First-principles data

Pb5Se2I6 [C2/m] by DFT-LDA (remark: doubtful: it includes the strain energy of another functional's geometry) => formation enthalpy -0.89 eV atom⁻¹
Sc2Cu2GeSiSb2 [P-4m2] by r2SCAN meta-GGA => formation enthalpy -0.43 eV atom⁻¹
orthorhombic MnFe8Pd2Ni [No. 25] by r2SCAN meta-GGA (remark: doubtful: it includes the strain energy of another functional's geometry) => formation enthalpy 0.09 eV atom⁻¹
Ru4CuPt3Al8 [I4/mmm] by DFT (PBEsol) => formation enthalpy -0.82 eV atom⁻¹
tetragonal Hf2MnIr2NiAl2 [No. 115] by r2SCAN meta-GGA => formation enthalpy -0.77 eV atom⁻¹
Ba3Lu2S6 [I4/mmm] by DFT (PBEsol) => formation enthalpy -2.08 eV atom⁻¹
orthorhombic Ba2SrSn3O9 [No. 65] by DFT (PBEsol) => formation enthalpy -2.33 eV atom⁻¹
monoclinic GeSiO3 [No. 13] by r2SCAN meta-GGA => formation enthalpy -2.24 eV atom⁻¹
tetragonal Pt3AuCd4 [No. 123] by BEEF-vdW => formation enthalpy -0.28 eV atom⁻¹
tetragonal Ti4O5 [No. 87] by DFT (PBEsol) => formation enthalpy -2.88 eV atom⁻¹
tetragonal CdZrN2 [No. 141] by r2SCAN meta-GGA => formation enthalpy -0.91 eV atom⁻¹
PbCd6S3Se4 [R3m] by PET-OMAD-S (machine-learned potential) => formation enthalpy -0.50 eV atom⁻¹